First-principles data

P63/mmc Zr(10-11) on I-42m Zr3GeO8(101), fit 2; r²SCAN+rVV10 (remark: this method failed a lab check: work of separation); work of separation 2.77 J/m²